Crystal	System	Theory	Remark	Transition level above valence band of 4H-SiC (+2/+1) [eV]
C vacancy near the SiO2/4H-SiC(11-20) interface	in 4H-SiC, 0.7 Å from interface 1, site coordinated by 4 Si	TASK	one site in one model; includes a wider rearrangement of the stack; not converged with the cell's size; the same calculation in HSE06 missed its lab check	0.82